Crystal & Space group & System & Functional & Remark & Result \\
\hline
defect chalcopyrite CdAl$_{2}$Te$_{4}$ & - & neutral missing Al atom (VAl) (site 1 of 2), 35-atom simulation cell, with respect to the elemental phases & MACE-MPA-0 (machine-learned potential) & - & E$_{form}$ 2.36 eV \\
rhombohedral YSc$_{3}$In$_{4}$O$_{12}$ & R3, rhombohedral & - & SevenNet-0 (machine-learned potential) & - & incompressibility 153 GPa \\
CdHg2S3 & P3m1 & In substituting for Cd, 1 in 4 & WC & doubtful: it includes the strain energy of another functional's geometry & substitution energy E$_{sub}$ 0.33 eV \\
orthorhombic BN (boron nitride) & Fmm2, orthorhombic & two-dimensional structure, 5L & LDA & - & VBM depth below vacuum 6.17 eV \\
SnC & P63mc & neutral Sn-on-C antisite (site 1 of 3), 36-atom cell & HSE06@PBE & - & theoretical HOMO-LUMO gap 0.923 eV \\
tetragonal Ca$_{2}$CuO$_{2}$Br$_{2}$ & I4/mmm, tetragonal & two-dimensional structure, 3L & r²SCAN+D3(BJ) & - & theoretical band gap E$_{g}$ 0.00 eV \\
tetragonal ordered NbZr$_{0.5}$Ti$_{0.5}$O$_{4}$ & I4/mmm, tetragonal & - & PBEsol & doubtful & density of states N(E) averaged over approximately E$_{F}$ ± 0.4 eV 0.603 states/eV per atom; spin polarization around the Fermi energy 20.36 % \\
monoclinic In$_{3}$Ga$_{3}$As$_{5}$P & Cm, monoclinic & - & PBE & doubtful: it includes the strain energy of another functional's geometry & formation energy -0.26 eV/atom \\
GeSiN2O & Cc & - & PBEsol & - & theoretical smallest valence-to-conduction band gap at the same k-point 3.596 eV \\
KAu5 & P6/mmm & Rb substituting for K, 1 in 6 & MS2 & - & density of states N(E) averaged over approximately E$_{F}$ ± 0.4 eV 0.224 states/eV per atom \\
orthorhombic AgTaS$_{3}$ & Cmcm, orthorhombic & (110) surface plane, 13.0 Å thin film & r2SCAN & - & VBM depth below vacuum 5.53 eV \\
orthorhombic ordered Sn$_{0.5}$Si$_{0.5}$O$_{2}$ & C222$_{1}$, orthorhombic & (110) surface plane, 5.1 Å thin film & PBE+D3 & - & electron affinity 5.84 eV \\
hexagonal TaSnS$_{2}$ & P6$_{3}$/mmc, hexagonal & neutral missing S atom (VS), 32-atom supercell & r2SCAN & doubtful & density of states N(E) averaged over approximately E$_{F}$ ± 0.4 eV 0.243 states/eV per atom \\
triclinic Hf$_{2}$TiVO$_{8}$ & P1, triclinic & neutral missing Hf atom (Va$_\text{Hf}$) (site 1 of 2), 36-atom supercell & r2SCAN & - & net μ$_{spin}$ per cell 1 μB \\
GaSc2N3 & P-3m1 & - & HSEsol & - & theoretical band gap E$_{g}$ 1.86 eV \\
Sb2SSeTe & R3m & sheet, 1 layer & HSE03 & - & theoretical band gap E$_{g}$ 1.21 eV \\
3C-SiC & F-43m & (110) surface, 12.4 Å film, hydrogen-capped & PBE & - & VBM depth below vacuum 5.07 eV \\
tetragonal YSc$_{4}$N$_{5}$ & I4/m, tetragonal & (001) surface plane, 4.6 Å thin film & MACE-MPA-0 (machine-learned potential) & - & surface energy per unit area 1.00 J m-2 \\
cubic CeAl$_{2}$ (cerium dialuminide) & Fd-3m, cubic & neutral missing Al atom (VAl), 24-atom supercell & PBEsol & - & density of states N(E) averaged over approximately E$_{F}$ ± 0.4 eV 1.919 states/eV per atom; spin polarization around the Fermi energy 44.59 %; net μ$_{spin}$ per cell 6.549 μB; maximum local spin moment 0.682 μB \\
cuprite red copper oxide & - & neutral missing Cu atom (VCu), O-rich case, periodic cell with 48 atoms & revPBE & - & E$_{form}$ -0.04 eV \\
Ga2O3 & - & (100) film, about 12 Å thick, with In for the outermost Ga & GLLB-SC & - & theoretical smallest valence-to-conduction band gap at the same k-point 4.187 eV \\
GeSi5N8 & Pm & neutral N interstitial, 28-atom cell & PBE & - & net μ$_{spin}$ per cell 1 μB \\
hexagonal ordered ZrScIn$_{0.5}$Ga$_{0.5}$ & P-6m2, hexagonal & - & PBE & - & D$_{calc}$ 5.857 g/cm³; average nearest-neighbor distance 2.900 Å; length of lattice vector a 4.967 Å; c 6.062 Å; average distance between Sc and its 11 nearest neighbours 3.201 Å; average distance between Zr and its 11 nearest neighbours 3.103 Å \\
Bi$_{4}$Sb$_{2}$Te$_{9}$ & - & two-dimensional structure & BLYP & doubtful: it includes the strain energy of another functional's geometry & formation energy -0.12 eV/atom \\
orthorhombic BaCuO$_{2}$ (barium cuprate) & Cmcm, orthorhombic & (001) surface plane, 6.0 Å thin film & PBEsol & - & density of states N(E) averaged over approximately E$_{F}$ ± 0.2 eV 0.897 states/eV per atom \\
Ni3Zn2Pt & C2/m & - & PET-OMat-S (machine-learned potential) & - & incompressibility 168 GPa \\
monoclinic Cu$_{3}$Se$_{2}$ & Cm, monoclinic & - & r2SCAN & - & length of lattice vector a 8.953 Å; unit cell dimension b 8.953 Å; c 4.323 Å \\
Sn2Pt2S3Se5 & Pm & sheet, 2 layers & HSE06@PBE & - & theoretical band gap E$_{g}$ 1.50 eV \\
orthorhombic AuPb$_{2}$Sn$_{2}$ & Aea2, orthorhombic & - & PBE & - & formation energy -0.06 eV/atom \\
trigonal ordered GaTe$_{0.25}$Se$_{0.25}$S$_{0.5}$ & P3m1, trigonal & neutral Te on the S site (TeS) (site 1 of 2), 32-atom supercell & HSE06@PBE & - & theoretical maximum bandgap in the neighbourhood of the Fermi energy 1.182 eV; theoretical HOMO-LUMO gap 1.182 eV \\
hexagonal PbZnTe$_{2}$ & P6$_{3}$mc, hexagonal & two-dimensional structure, 2L & HSE06 & doubtful & electron affinity 3.97 eV \\
trigonal HfSSe & P3m1, trigonal & P incorporated on the S sublattice (PS), doped at 1 in 9, biaxially strained by +1.5% in the (0001) plane & PBE+D3(BJ) & - & substitution energy E$_{sub}$ 2.47 eV \\